Relaxed structures from a DFT study of As on Ga's site at the P core of the perfect 60° dislocation in GaP (F-43m)

They can include metastable forms and reference structures, such as a clean host or a free molecule. Learned potentials proposed many of the starting structures, and made any amorphous part.

Carriers that the clean core traps (288 Ga and 288 P atoms, charge +1, net moment 1 μB), relaxed in r2SCAN:
576
Lattice="18.2202 -18.9769 -0.8794 21.7806 18.9769 0.4988 0 0 15.4207" pbc="T T T"
P 23.849 -0.412 -0.22
P 22.12 -3.562 0.005
Ga 17.617 -2.763 -0.015
Ga 24.336 -2.755 0.01
P 20.066 -6.719 0.146
Ga 22.284 -5.93 0.128
P 15.464 -3.599 0.065
P 19.855 -16.207 0.19
Ga 15.506 -15.418 0.244
Ga 22.141 -15.408 0.191
P 22.298 -13.036 0.219
Ga 24.569 -12.274 0.24
Ga 17.866 -12.247 0.244
P 17.906 -9.885 0.245
P 24.621 -9.878 0.217
Ga 20.121 -9.085 0.204
P 26.879 -6.646 0.194
Ga 15.634 -5.951 0.2
P 29.165 -3.292 0.178
P 10.677 -0.669 0.235
P 15.653 -13.06 0.301
Ga 26.874 -9.069 0.259
Ga 29.132 -5.755 0.258
Ga 13.526 -9.123 0.354
P 13.469 -6.792 0.352
Ga 11.183 -2.938 0.373
P 11.329 -9.897 0.479
Ga 31.622 -2.632 0.47
Ga 9.104 -6.137 0.585
P 38.899 -0.419 0.633
P 6.882 -6.786 0.689
P 9.095 -3.846 0.705
P 32.25 -0.311 0.704
Ga 34.562 0.426 0.664
Ga 4.979 -2.749 0.841
P 35.064 2.759 0.803
Ga 33.121 6.767 0.921
P 5.529 -0.43 1.031
Ga 7.872 0.309 1.034
Ga 1.179 0.424 1.007
Ga 30.907 3.811 0.963
P 30.896 6.107 1.02
P 8.492 2.636 1.108
P 28.749 3.005 1.117
Ga 28.667 9.877 1.121
Ga 10.911 3.333 1.249
P 10.881 5.783 1.221
Ga 26.498 6.806 1.197
P 13.133 9.09 1.238
P 26.461 9.13 1.215
P 24.337 5.951 1.309
Ga 13.127 6.667 1.29
P 19.875 9.082 1.333
Ga 15.389 9.881 1.308
Ga 22.09 9.887 1.307
P 22.146 12.248 1.335
P 15.451 12.273 1.312
Ga 24.361 13.065 1.295
P 15.625 2.736 1.422
Ga 17.841 3.551 1.446
Ga 24.464 3.601 1.368
P 17.696 5.92 1.365
Ga 19.914 6.716 1.359
Ga 17.723 13.038 1.353
P 17.919 15.406 1.412
P 24.533 15.423 1.373
Ga 20.205 16.216 1.419
P 13.867 -0.501 1.52
P 22.314 2.754 1.457
Ga 16.018 0.38 1.603
P 20.522 -0.418 1.683
P 27.161 -0.337 1.706
Ga 22.693 0.407 1.667
P 18.754 -3.568 1.935
Ga 20.943 -2.766 1.902
P 25.572 -3.51 1.98
Ga 14.348 -2.808 1.978
Ga 27.828 -2.654 2.034
Ga 29.073 0.871 1.964
Ga 18.787 -15.403 2.124
Ga 21.191 -12.241 2.146
P 21.242 -9.87 2.134
Ga 23.482 -9.086 2.134
P 16.743 -6.737 2.129
P 23.447 -6.704 2.071
Ga 18.934 -5.929 2.065
Ga 25.683 -5.894 2.098
P 16.543 -16.232 2.158
P 18.953 -13.039 2.164
Ga 14.599 -12.242 2.24
P 27.996 -9.913 2.205
Ga 16.809 -9.091 2.176
P 30.265 -6.613 2.215
P 14.615 -9.902 2.266
Ga 12.372 -6.038 2.296
P 12.259 -3.716 2.276
Ga 10.227 -9.161 2.429
Ga 32.556 -5.883 2.354
P 32.714 -3.495 2.405
P 10.201 -6.855 2.486
Ga 35.062 -2.751 2.465
Ga 5.842 -5.97 2.641
P 35.575 -0.416 2.58
Ga 37.863 0.404 2.568
P 5.932 -3.631 2.741
Ga 8.142 -2.97 2.674
Ga 31.364 0.692 2.674
Ga 34.102 3.643 2.749
P 34.176 5.971 2.827
P 2.213 -0.397 2.929
P 31.9 2.964 2.86
P 8.775 -0.704 2.991
Ga 4.505 0.414 2.957
P 5.011 2.753 2.995
Ga 7.36 3.477 3.031
Ga 29.804 6.835 2.97
P 29.773 9.144 3.026
Ga 27.651 3.762 3.066
P 7.465 5.873 3.053
P 27.609 6.073 3.107
Ga 9.748 6.632 3.128
Ga 12.008 9.929 3.146
P 12.173 2.619 3.212
P 14.304 5.893 3.239
Ga 23.23 6.739 3.24
P 16.519 9.083 3.243
P 23.185 9.093 3.227
Ga 25.378 9.911 3.158
P 25.412 12.252 3.206
Ga 12.622 0.254 3.34
P 25.572 2.805 3.3
Ga 14.411 3.505 3.309
P 21.038 5.924 3.291
Ga 16.544 6.702 3.279
Ga 18.76 9.871 3.26
P 18.824 12.241 3.277
Ga 21.065 13.044 3.272
P 21.262 15.407 3.336
Ga 23.508 16.241 3.316
P 19.001 2.753 3.397
Ga 21.189 3.564 3.37
P 17.189 -0.422 3.576
P 23.848 -0.412 3.634
Ga 19.367 0.399 3.575
Ga 25.98 0.481 3.587
Ga 17.619 -2.763 3.843
P 15.468 -3.601 3.925
P 22.118 -3.561 3.859
Ga 24.335 -2.755 3.864
P 19.853 -16.207 4.044
Ga 22.138 -15.406 4.042
P 20.065 -6.718 4
P 26.879 -6.647 4.049
Ga 22.283 -5.93 3.983
P 29.165 -3.292 4.033
Ga 15.506 -15.419 4.098
P 22.298 -13.035 4.072
Ga 24.569 -12.274 4.092
Ga 17.866 -12.247 4.098
P 17.905 -9.884 4.099
P 24.621 -9.878 4.071
Ga 20.121 -9.085 4.058
Ga 26.875 -9.07 4.112
Ga 15.635 -5.951 4.057
Ga 29.132 -5.755 4.112
P 10.669 -0.667 4.123
P 15.653 -13.06 4.154
Ga 13.527 -9.128 4.207
P 13.473 -6.799 4.203
Ga 11.187 -2.937 4.225
P 11.329 -9.898 4.333
Ga 31.623 -2.632 4.325
Ga 9.104 -6.135 4.44
P 6.882 -6.786 4.544
P 38.894 -0.419 4.487
Ga 34.563 0.426 4.519
P 9.097 -3.845 4.56
P 32.251 -0.311 4.559
Ga 4.98 -2.75 4.693
P 35.064 2.759 4.657
Ga 30.907 3.811 4.818
Ga 33.121 6.766 4.775
P 5.526 -0.43 4.889
Ga 7.871 0.304 4.897
Ga 1.171 0.426 4.858
P 30.896 6.106 4.875
P 8.489 2.632 4.967
P 28.749 3.004 4.972
Ga 28.667 9.876 4.976
Ga 10.908 3.325 5.096
P 10.88 5.778 5.076
Ga 13.126 6.665 5.144
Ga 26.498 6.806 5.052
P 13.132 9.088 5.093
P 26.461 9.13 5.07
Ga 24.361 13.065 5.149
Ga 24.464 3.601 5.222
P 17.695 5.918 5.219
P 24.337 5.951 5.164
Ga 19.913 6.715 5.214
P 19.874 9.081 5.188
Ga 15.389 9.88 5.162
Ga 22.09 9.886 5.162
P 22.146 12.248 5.19
P 15.45 12.272 5.167
Ga 17.722 13.037 5.207
P 24.534 15.422 5.228
P 15.622 2.732 5.275
P 22.314 2.754 5.311
Ga 17.839 3.548 5.301
P 17.917 15.405 5.266
Ga 20.202 16.215 5.272
P 13.855 -0.506 5.384
P 20.525 -0.419 5.539
Ga 16.011 0.376 5.46
Ga 22.695 0.408 5.522
P 27.16 -0.338 5.56
P 18.756 -3.569 5.792
P 25.572 -3.51 5.835
Ga 14.35 -2.808 5.837
Ga 20.945 -2.767 5.759
Ga 29.073 0.87 5.818
P 23.446 -6.705 5.926
Ga 18.936 -5.93 5.92
Ga 27.827 -2.654 5.889
P 16.542 -16.231 6.013
Ga 18.786 -15.403 5.979
P 18.952 -13.039 6.019
Ga 21.191 -12.241 6
P 21.242 -9.87 5.989
Ga 16.809 -9.092 6.032
Ga 23.482 -9.086 5.988
P 16.745 -6.737 5.985
Ga 25.683 -5.894 5.952
Ga 14.6 -12.246 6.095
P 14.617 -9.907 6.119
P 27.996 -9.913 6.059
P 30.265 -6.613 6.07
Ga 12.374 -6.054 6.146
P 12.265 -3.735 6.121
Ga 32.556 -5.883 6.209
Ga 10.226 -9.166 6.283
P 10.2 -6.861 6.339
P 32.714 -3.495 6.26
Ga 35.063 -2.751 6.32
P 35.576 -0.416 6.436
Ga 37.864 0.404 6.425
Ga 5.841 -5.973 6.495
Ga 8.142 -2.979 6.528
Ga 31.364 0.692 6.529
P 5.931 -3.633 6.595
Ga 34.102 3.642 6.604
P 31.9 2.963 6.715
P 34.176 5.97 6.682
P 2.2 -0.397 6.781
Ga 4.482 0.421 6.799
P 5.006 2.756 6.848
Ga 29.803 6.833 6.825
P 8.777 -0.713 6.87
Ga 7.354 3.482 6.882
Ga 27.651 3.761 6.921
P 7.463 5.877 6.907
P 29.772 9.141 6.881
P 27.608 6.071 6.962
Ga 9.747 6.632 6.979
Ga 12.007 9.929 7
Ga 25.377 9.91 7.013
P 12.171 2.62 7.071
P 14.303 5.892 7.094
P 21.038 5.924 7.146
Ga 16.544 6.701 7.134
Ga 23.23 6.739 7.095
P 16.519 9.083 7.098
P 23.184 9.093 7.082
Ga 18.759 9.87 7.115
P 18.823 12.241 7.132
P 25.411 12.252 7.061
Ga 21.063 13.043 7.126
Ga 12.644 0.27 7.221
P 25.572 2.804 7.155
Ga 14.414 3.505 7.164
Ga 21.19 3.564 7.224
P 21.257 15.406 7.19
Ga 23.502 16.24 7.167
P 19.002 2.752 7.251
P 17.194 -0.423 7.428
Ga 19.372 0.399 7.429
Ga 25.981 0.48 7.443
P 23.85 -0.413 7.489
P 22.12 -3.562 7.715
Ga 17.621 -2.764 7.699
Ga 24.336 -2.755 7.719
Ga 22.284 -5.931 7.838
P 15.468 -3.6 7.783
P 19.853 -16.207 7.9
Ga 22.137 -15.406 7.898
P 22.297 -13.034 7.928
Ga 24.568 -12.273 7.947
P 24.62 -9.877 7.926
Ga 20.121 -9.086 7.914
P 20.066 -6.719 7.856
P 26.879 -6.647 7.904
Ga 15.637 -5.953 7.913
P 29.165 -3.292 7.888
Ga 15.506 -15.418 7.954
P 15.653 -13.06 8.01
Ga 17.866 -12.247 7.954
P 17.906 -9.885 7.955
Ga 26.874 -9.07 7.967
Ga 29.132 -5.755 7.967
P 10.688 -0.721 7.96
Ga 13.53 -9.138 8.061
P 13.478 -6.811 8.053
Ga 11.196 -2.991 8.071
P 11.329 -9.901 8.188
Ga 31.623 -2.632 8.181
Ga 9.102 -6.152 8.295
P 38.895 -0.418 8.344
P 6.879 -6.792 8.399
P 9.093 -3.86 8.413
P 32.25 -0.311 8.414
Ga 34.563 0.426 8.375
Ga 4.969 -2.752 8.54
P 35.064 2.759 8.513
Ga 33.121 6.763 8.63
P 5.495 -0.424 8.731
Ga 7.811 0.317 8.729
Ga 1.174 0.426 8.718
Ga 30.907 3.809 8.673
P 30.895 6.105 8.73
P 8.477 2.632 8.819
P 28.749 3.003 8.827
Ga 28.665 9.871 8.83
Ga 10.9 3.333 8.947
P 10.878 5.781 8.931
Ga 26.497 6.803 8.907
P 13.132 9.089 8.948
P 26.459 9.128 8.925
P 24.336 5.949 9.019
Ga 13.127 6.666 8.998
P 19.874 9.081 9.042
Ga 15.389 9.88 9.017
Ga 22.089 9.886 9.016
P 22.143 12.247 9.044
P 15.451 12.272 9.022
Ga 24.358 13.064 9.003
P 15.626 2.735 9.131
Ga 24.464 3.6 9.077
P 17.696 5.919 9.075
Ga 19.914 6.716 9.069
Ga 17.723 13.037 9.063
P 17.918 15.406 9.122
P 24.526 15.422 9.08
Ga 20.204 16.216 9.129
P 13.872 -0.496 9.247
P 22.315 2.753 9.166
Ga 17.844 3.55 9.156
Ga 16.033 0.38 9.313
P 20.527 -0.419 9.394
P 27.16 -0.338 9.416
Ga 22.697 0.407 9.377
P 18.759 -3.57 9.647
Ga 20.947 -2.767 9.614
P 25.573 -3.51 9.69
Ga 14.356 -2.808 9.698
Ga 27.828 -2.654 9.744
Ga 29.073 0.869 9.674
Ga 18.786 -15.403 9.836
P 21.242 -9.87 9.844
Ga 23.482 -9.086 9.844
P 16.746 -6.739 9.84
P 23.447 -6.705 9.781
Ga 18.937 -5.931 9.776
Ga 25.683 -5.894 9.807
P 16.542 -16.231 9.869
P 18.952 -13.039 9.875
Ga 21.191 -12.241 9.856
P 27.996 -9.911 9.914
Ga 16.81 -9.094 9.887
P 30.266 -6.612 9.925
Ga 14.6 -12.245 9.952
P 14.616 -9.905 9.979
Ga 12.383 -6.081 9.999
P 12.279 -3.764 9.969
Ga 10.226 -9.172 10.138
Ga 32.556 -5.882 10.064
P 32.714 -3.495 10.115
P 10.201 -6.866 10.195
Ga 35.063 -2.751 10.176
Ga 5.832 -5.985 10.348
P 35.575 -0.416 10.291
Ga 37.863 0.404 10.281
P 5.901 -3.643 10.447
Ga 8.108 -3.016 10.371
Ga 31.364 0.692 10.384
Ga 34.102 3.642 10.46
P 34.176 5.97 10.538
P 2.209 -0.397 10.641
P 31.9 2.964 10.571
P 8.651 -0.716 10.688
Ga 4.494 0.423 10.668
P 5.007 2.759 10.705
Ga 7.353 3.485 10.74
Ga 29.803 6.83 10.681
P 29.771 9.139 10.736
Ga 27.65 3.76 10.776
P 7.463 5.879 10.763
P 27.607 6.07 10.817
Ga 9.745 6.636 10.836
P 12.172 2.663 10.935
P 14.307 5.902 10.95
P 23.182 9.091 10.937
Ga 12.008 9.93 10.855
Ga 25.375 9.906 10.868
P 25.403 12.247 10.915
P 25.571 2.804 11.011
Ga 14.432 3.522 11.023
P 21.038 5.924 11.001
Ga 16.549 6.707 10.99
Ga 23.229 6.737 10.95
P 16.521 9.086 10.953
Ga 18.761 9.872 10.971
P 18.824 12.242 10.987
Ga 21.065 13.044 10.982
P 21.26 15.407 11.046
Ga 23.506 16.24 11.026
Ga 12.71 0.357 11.085
P 19.004 2.753 11.107
Ga 21.191 3.564 11.08
P 10.701 -0.823 11.349
P 17.199 -0.422 11.286
P 23.85 -0.413 11.345
Ga 19.375 0.4 11.285
Ga 25.981 0.48 11.298
P 15.475 -3.604 11.636
P 22.12 -3.562 11.571
Ga 17.626 -2.764 11.554
Ga 24.337 -2.756 11.575
P 20.067 -6.719 11.712
Ga 22.284 -5.931 11.694
P 29.166 -3.292 11.744
P 19.854 -16.207 11.756
Ga 15.506 -15.418 11.81
Ga 22.138 -15.406 11.757
P 22.297 -13.034 11.784
Ga 24.568 -12.272 11.804
Ga 17.866 -12.248 11.81
P 17.906 -9.886 11.81
P 24.621 -9.876 11.782
Ga 20.122 -9.086 11.77
Ga 26.874 -9.069 11.823
P 26.879 -6.646 11.759
Ga 15.638 -5.957 11.767
Ga 29.132 -5.755 11.823
P 15.653 -13.06 11.867
Ga 13.529 -9.132 11.922
P 13.475 -6.804 11.922
Ga 11.169 -3.045 11.91
P 11.33 -9.9 12.045
Ga 31.623 -2.632 12.036
Ga 9.098 -6.157 12.149
P 38.896 -0.418 12.199
Ga 34.563 0.426 12.23
P 6.874 -6.794 12.253
P 9.063 -3.863 12.266
P 32.25 -0.311 12.27
Ga 4.978 -2.75 12.407
P 35.064 2.759 12.369
Ga 30.906 3.81 12.529
Ga 33.121 6.764 12.487
P 5.529 -0.423 12.594
Ga 7.861 0.326 12.634
Ga 1.174 0.425 12.575
P 30.896 6.106 12.586
P 8.489 2.644 12.674
P 28.749 3.004 12.683
Ga 28.663 9.869 12.686
Ga 10.912 3.355 12.83
P 10.879 5.793 12.79
Ga 26.497 6.803 12.762
P 13.133 9.092 12.804
P 26.458 9.127 12.78
Ga 24.464 3.6 12.933
P 17.697 5.92 12.93
P 24.336 5.949 12.874
Ga 13.13 6.67 12.858
Ga 19.915 6.717 12.925
P 19.875 9.082 12.898
Ga 15.39 9.882 12.873
Ga 22.091 9.887 12.873
P 22.145 12.249 12.901
P 15.451 12.273 12.877
Ga 17.723 13.038 12.918
Ga 24.36 13.066 12.861
P 24.532 15.425 12.939
P 15.628 2.738 12.988
P 22.315 2.753 13.022
Ga 17.846 3.551 13.012
P 17.918 15.406 12.977
Ga 20.204 16.216 12.984
P 13.855 -0.494 13.086
Ga 16.02 0.382 13.161
Ga 22.697 0.407 13.233
P 20.527 -0.419 13.25
P 27.16 -0.338 13.272
P 18.758 -3.569 13.503
P 25.573 -3.51 13.546
Ga 14.347 -2.812 13.535
Ga 20.947 -2.767 13.469
Ga 29.072 0.87 13.529
P 23.447 -6.705 13.637
Ga 18.937 -5.931 13.631
Ga 27.828 -2.654 13.6
P 16.543 -16.231 13.725
Ga 18.787 -15.403 13.691
P 18.953 -13.039 13.73
Ga 21.192 -12.242 13.713
P 21.242 -9.87 13.7
Ga 16.81 -9.093 13.743
Ga 23.482 -9.086 13.7
P 16.746 -6.739 13.696
Ga 25.684 -5.894 13.663
Ga 14.6 -12.244 13.808
P 14.617 -9.905 13.836
P 27.996 -9.909 13.771
P 30.266 -6.611 13.781
P 12.255 -3.714 13.839
Ga 12.372 -6.042 13.859
Ga 32.556 -5.882 13.92
Ga 10.227 -9.164 13.994
P 32.715 -3.495 13.97
Ga 35.063 -2.75 14.031
P 10.2 -6.856 14.051
P 35.576 -0.416 14.147
Ga 37.864 0.404 14.136
Ga 5.84 -5.974 14.207
Ga 8.135 -2.978 14.243
Ga 31.364 0.692 14.239
P 5.926 -3.633 14.307
Ga 34.102 3.643 14.316
P 31.9 2.964 14.426
P 34.176 5.97 14.394
P 8.769 -0.712 14.547
P 2.214 -0.397 14.493
Ga 4.504 0.419 14.526
Ga 29.804 6.834 14.536
P 5.011 2.757 14.56
Ga 7.358 3.485 14.602
Ga 27.651 3.762 14.632
P 7.464 5.879 14.619
P 29.773 9.143 14.592
P 27.609 6.072 14.673
Ga 9.746 6.639 14.698
Ga 12.008 9.931 14.712
Ga 25.377 9.91 14.724
P 12.178 2.629 14.784
P 14.306 5.897 14.806
Ga 16.547 6.704 14.845
Ga 23.23 6.739 14.806
P 16.52 9.085 14.809
P 23.184 9.093 14.792
Ga 18.761 9.872 14.826
P 18.825 12.242 14.843
P 25.41 12.251 14.772
Ga 21.065 13.044 14.838
Ga 12.642 0.269 14.921
P 25.572 2.805 14.866
Ga 14.418 3.511 14.878
Ga 21.191 3.564 14.935
P 21.039 5.924 14.857
P 21.261 15.407 14.902
Ga 23.507 16.241 14.882
P 19.003 2.753 14.963
P 17.188 -0.421 15.137
Ga 19.367 0.399 15.137
Ga 25.981 0.481 15.154
